Simulation summary

r2SCAN gives CuScW2O8 (space group P-1) an average net Bader charge per Cu atom of 0.86 e, an average net Bader charge per Sc atom of 2.20 e, an average net Bader charge per W atom of 3.07 e and an average net Bader charge per O atom of -1.15 e. r2SCAN+U gives Br6LiPuTl2 (space group #14) a Tl 6s electron count per atom (filled states) of 2.0, a barycentre of the filled part of the Tl 6s band referenced to the valence band edge Ev of -3.68 eV, a Tl 6p electron count per atom (filled states) of 0.7, a Pu 6d electron count per atom (filled states) of 1.9, a Pu 5f electron count per atom (filled states) of 5.3 and a barycentre of the filled part of the Pu 5f band referenced to the valence band edge Ev of -0.56 eV.